Calculated properties

## W(CO)6 adsorbed on the clean, buckled-dimer Si(100)-p(2×2) surface, 0.85 intact molecules per nm²
HSE06-D3//r2SCAN+rVV10 results
remark: the same calculation in r2SCAN+rVV10 missed its lab check; at best metastable, as a reacted form is lower in r2SCAN+rVV10
adsorption energy E_ads (negative = exothermic): -0.79 eV

## NH3 adsorbed at the bare (-111) face of monoclinic ZrO2, 0.75 intact molecules per nm²
rev-vdW-DF2//r2SCAN+rVV10 results
adsorption energy E_ads (negative = exothermic): -1.21 eV

## MeCHO adsorbed on amorphous SiO2 with 4.1 F per nm², 0.69 intact molecules per nm²
r2SCAN+rVV10 results
remark: not checked against measurements; one small patch, and a learned potential made the glass; the surface is metastable, as it has a lower form; at best metastable, as a reacted form is lower in r2SCAN+rVV10
adsorption energy E_ads (negative = exothermic): -0.55 eV

## SiCl4 on the fluorinated (111) surface of bixbyite Y2O3 carrying 9.3 F atoms per nm², 0.52 intact molecules per nm²
r2SCAN+rVV10 results
remark: not checked against measurements; partly dissociated, with a bond stretched by over 18%; one of several forms of this termination
adsorption energy E_ads (negative = exothermic): -1.89 eV

## AlMe3 adsorbed on GaN(10-10), with one NH2 on each top Ga and one H on each top N, 1.01 intact molecules per nm²
ωB97M-V//r2SCAN+rVV10 results
remark: not checked against measurements; counts from the monomer, though the vapour can be largely dimers
adsorption energy E_ads (negative = exothermic): -1.57 eV

## Mo(CO)6 adsorbed on TiN(111), with a full layer of NH in the places of the next N, coverage 1.08 per nm², intact
rev-vdW-DF2 results
remark: not checked against measurements; an idealized termination
adsorption energy E_ads (negative = exothermic): -0.37 eV

## NbCl5 adsorbed on Ru(0001), with a full layer of H in fcc hollows, coverage 0.99 per nm², intact
rev-vdW-DF2 results
remark: not checked against measurements
adsorption energy E_ads (negative = exothermic): -0.50 eV

## Al(CH3)I2/Mo(111)
r2SCAN+rVV10//rev-vdW-DF2 results
remark: the same calculation in rev-vdW-DF2 missed its lab check
E_ads (negative if bound): -4.52 eV
formation energy (reference phases: Al(s), CH4(g), HI(g), H2(g)): -5.85 eV

## SiMeCl3 adsorbed on a free monolayer of MoS2, coverage 0.72 per nm², intact
r2SCAN+rVV10 results
remark: not checked against measurements
adsorption energy E_ads (negative = exothermic): -0.37 eV

## HCl adsorbed on amorphous HfO2 with 6.7 F per nm², coverage 0.84 per nm², intact
rev-vdW-DF2//r2SCAN+rVV10 results
remark: not checked against measurements; one small patch, and a learned potential made the glass; the surface is metastable, as it has a lower form; at best metastable, as a reacted form is lower in r2SCAN+rVV10
adsorption energy E_ads (negative = exothermic): -0.50 eV

## BF3 adsorbed on Si0.5Ge0.5(100)-(2×1), with one Cl on each dimer atom, coverage 0.82 per nm², intact
HSE06-D3//r2SCAN+rVV10 results
remark: not checked against measurements; one random arrangement of the alloy
adsorption energy E_ads (negative = exothermic): -0.15 eV

## SiF4 on an amorphous InGaZnO4 film surface with [OH] = 6.9 nm⁻², 0.86 intact molecules per nm²
ωB97M-V//r2SCAN+rVV10 results
remark: not checked against measurements; one small patch, and a learned potential made the glass; the surface is metastable, as it has a lower form; a bond of the surface opens
adsorption energy E_ads (negative = exothermic): -1.34 eV

## CO adsorbed on fluorinated anatase TiO2(101), with 5.2 terminal F and 5.2 bridging F per nm², coverage 0.86 per nm², intact
HSE06-D3//r2SCAN+rVV10 results
remark: not checked against measurements
adsorption energy E_ads (negative = exothermic): -0.18 eV

## SiCl4 on non-crystalline Si3N4 with surface densities of 4.3 F and 4.3 NH per nm², 0.86 intact molecules per nm²
rev-vdW-DF2//r2SCAN+rVV10 results
remark: not checked against measurements; one small patch, and a learned potential made the glass; the surface is metastable, as it has a lower form
adsorption energy E_ads (negative = exothermic): -0.42 eV

## EtOH adsorbed on bare Ge(100), with buckled dimers (p(2×2)), 0.78 intact molecules per nm²
RPA+rSE@PBEsol//r2SCAN+rVV10 results
remark: this method missed its lab check
adsorption energy E_ads (negative = exothermic): -0.93 eV

## ZrCl4 on hydroxyl-covered wurtzite ZnO(0001), bridging OH density 5.6 nm⁻², 0.92 intact molecules per nm²
HSE06-D3//r2SCAN+rVV10 results
remark: not checked against measurements; the slab has an unscreened polarization field; a bond of the surface opens
adsorption energy E_ads (negative = exothermic): -4.25 eV

## SiMe3(OMe) adsorbed on hydroxylated α-Al2O3(0001), with 15.3 bridging OH per nm², coverage 0.73 per nm², intact
r2SCAN+rVV10 results
remark: not checked against measurements
adsorption energy E_ads (negative = exothermic): -0.74 eV

## B(OMe)3 adsorbed on bare Cu(111), 1.14 intact molecules per nm²
r2SCAN+rVV10 results
remark: this method missed its lab check
adsorption energy E_ads (negative = exothermic): -0.77 eV

## SiCl2 adspecies on the Si termination of Mo3Si(110)
RPBE//rev-vdW-DF2 results
remark: the same calculation in rev-vdW-DF2 missed its lab check
E_ads (negative if bound): -1.65 eV
formation energy relative to HCl(g), SiH4(g) and H2(g): -1.73 eV

## NH3 adsorbed on Ir(111) precovered with 1.9 (MeCp) per nm², 1.61 nm² cell
rev-vdW-DF2 results
remark: this method missed its lab check on clean surfaces
E_ads (negative if bound): -0.81 eV

## Co(CO)3(NO) adsorbate on the CoSi(100) slab with mixed Co–Si termination and a pre-existing Co adlayer of 20.5 atoms/nm², cell cross-section 1.17 nm^2
r2SCAN+rVV10//rev-vdW-DF2 results
remark: the same calculation in rev-vdW-DF2 missed its lab check on clean surfaces; the energy of spin polarization is rev-vdW-DF2's; an adsorbed state may be short-lived; it may split as it lands; the slab's lower magnetic state isn't used
E_ads (negative if bound): -4.77 eV